Q: What does rev-vdW-DF2 give for an adlayer of atomic Al on Al-terminated D023-ZrAl3(110) (lateral cell area: 1.47 nm²) (remark: lies above a mixture of thinner and denser layers in rev-vdW-DF2)?
A: The layer-averaged Bader charge of the adsorbates at a surface density of 10.2 nm⁻² is 0.09 e, the Φ(θ = 12.2 nm⁻²) is 4.38 eV, the layer-averaged Bader charge of the adsorbates at a surface density of 12.2 nm⁻² is 0.05 e, the Φ(θ = 14.3 nm⁻²) is 4.33 eV and the layer-averaged Bader charge of the adsorbates at a surface density of 14.3 nm⁻² is 0.03 e.